Simulation summary

* Ni2GeSi [P21/m], +2% biaxial strain in the (001) plane: DFT-LDA density of states within about 0.4 eV of the Fermi level 0.268 states/eV per atom, energy relative to the unstrained cell 8.581 meV/atom, mean in-plane stress, positive in tension 5.288 GPa
* Ni3Au3Sn2 [Amm2]: r2SCAN meta-GGA (remark: doubtful: it includes the strain energy of another functional's geometry) energy of formation 0.07 eV/atom
* gamma-MgH2 [Pbcn]: r2SCAN meta-GGA energy relative to the rutile structure 2.15 meV/atom
* AgAl [R-3m], under biaxial strain of +1.2% in the (0001) plane: EAM (force field) (remark: doubtful: it relaxed to a cell whose proportions differ from the given one's by over 8%) volume 16.8 Å³/atom
* InAlAsSb [R3m], under biaxial strain of -2.4% in the (0001) plane: PET-OMAD-S (machine-learned potential) volume 27.6 Å³/atom
* Li6O2ClBr [P4/mmm]: HSE06@PBE calculated smallest direct gap 6.177 eV
* cubic KSnI3: r2SCAN meta-GGA volume 47.5 Å³/atom
* Hf2CoPt3Si4 [C222]: DFT-LDA (remark: doubtful: it includes the strain energy of another functional's geometry) energy of formation -0.78 eV/atom
* Rb4SnS4 [P-43m]: DFT (PBE) energy of formation -0.95 eV/atom
* Mg3ZnS4 [C2/m], +2.4% (010) biaxial strain, out-of-plane dimension fixed: LAK hole mass (harmonic mean over directions) 0.748 m_e
* CdBr2, isolated sheet: HSE06 hybrid DFT electron affinity 3.38 eV
* Zr3Mo3Bi2 [R32], under biaxial strain of -3% in the (0001) plane: DFT (PBE) energy relative to the unstrained cell 22.81 meV/atom, mean in-plane stress, positive in tension -6.489 GPa